Simulation summary

Formula & Space group & System & Theory & Remark & γ$_{surf}$ [J/m2] & experimental value \\
\hline
Ba$_{4}$PdSb$_{2}$ & No. 122 & (2 1 1)-oriented surface & r2SCAN+rVV10 & perhaps lowered by a distortion & 0.6 & - \\
Ta3Nb3V2Ir8Ge8 & Pm & (001) surface & r²SCAN & - & 2.3 & - \\
Sc$_{2}$InS$_{4}$ & No. 227 & (1 1 1)-oriented surface & r²SCAN & - & 0.5 & - \\
TiNbRu2 & Fm-3m & (211) surface & r²SCAN & - & 2.5 & - \\
Te$_{5}$S & No. 5 & (1 1 0)-oriented surface & r²SCAN & - & 0.1 & - \\
coesite (silica) & No. 15 & (0 1 0)-oriented surface & r²SCAN & - & 1.5 & SiO2 (amorphous, fused silica): mean surface energy = 0.3 J/m² (approximate, solid-vapour) \\
SnPo & No. 225 & (1 1 1)-oriented surface & r2SCAN+rVV10 & - & 0.4 & - \\
NaLiSn$_{2}$Br$_{3}$Cl$_{3}$ & No. 146 & (11$\bar{2}$3)-oriented surface & r2SCAN+rVV10 & - & 0.2 & - \\
Al$_{2}$SnSe & No. 122 & (1 1 1)-oriented surface & r²SCAN & may be polar & 0.6 & - \\
Cs4SnO4 & C2/c & (11-1) surface & r²SCAN & - & 0.3 & - \\
TiWAs$_{2}$ & No. 187 & (10$\bar{1}$1)-oriented surface & GGA-PBEsol & - & 2.0 & - \\
monoclinic ReTiO4(101) surface & No. 13 & - & r2SCAN+rVV10 & - & 1.7 & - \\
Cs2MnAl(CN)6 & Fm-3m & (110) surface, no spin & r2SCAN+rVV10 & - & 1.1 & - \\
rhombohedral nickel carbide & - & (01$\bar{1}$2)-oriented surface, spin polarization neglected & r²SCAN & - & 2.0 & - \\
ScV$_{3}$O$_{9}$ & No. 15 & (1 0 $\bar{1}$)-oriented surface & r2SCAN+rVV10 & - & 0.8 & - \\
TlY$_{4}$InTe$_{8}$ & No. 166 & (0001)-oriented surface & r2SCAN+rVV10 & - & 0.1 & - \\
MnFeSi2 & P21 & (111) surface & r²SCAN & - & 2.0 & - \\
In4B9Se9 & P-1 & (100) surface & r²SCAN & - & 0.1 & - \\
Mg$_{7}$CrSn$_{4}$N$_{12}$ & No. 31 & (0 1 0)-oriented surface, spin polarization neglected & r²SCAN & - & 1.2 & - \\
Ir$_{3}$Sn$_{2}$Bi & No. 189 & (10$\bar{1}$2)-oriented surface & r²SCAN & - & 1.3 & - \\
V4CAs3 & P63/mmc & (20-27) surface & r²SCAN & - & 1.7 & - \\
Pt$_{5}$Si$_{3}$ & No. 12 & (1 0 0)-oriented surface & r²SCAN & - & 1.3 & - \\
Hg$_{3}$FeO$_{6}$ & No. 2 & (0 0 1)-oriented surface & r²SCAN & - & 0.2 & - \\
Rb$_{2}$Cu$_{3}$Se$_{3}$ & No. 63 & (1 3 1)-oriented surface & r2SCAN+rVV10 & perhaps lowered by a distortion & 0.2 & - \\
HfTaP$_{2}$ & No. 44 & (0 1 5)-oriented surface & r²SCAN & - & 2.0 & - \\
C15 PrOs$_{2}$ & - & (3 3 1)-oriented surface & r²SCAN & perhaps lowered by a distortion & 1.6 & - \\
KNaMg$_{2}$H$_{2}$F$_{4}$ & No. 71 & (1 0 0)-oriented surface & r²SCAN & - & 0.5 & - \\
Y$_{2}$NF$_{3}$ & No. 115 & (1 0 2)-oriented surface & r²SCAN & may be polar & 0.9 & - \\
K$_{2}$BaMo$_{2}$O$_{8}$ & No. 160 & (01$\bar{1}$5)-oriented surface & r2SCAN+rVV10 & - & 0.6 & - \\
arsenic triselenide & No. 12 & (1 0 0)-oriented surface & r2SCAN+rVV10 & - & 0.2 & - \\
Na2BaW2O8 & R-3 & (01-12) surface & r²SCAN & - & 0.3 & - \\
zinc titanium nitride & No. 156 & (11$\bar{2}$2)-oriented surface & r²SCAN & - & 1.7 & - \\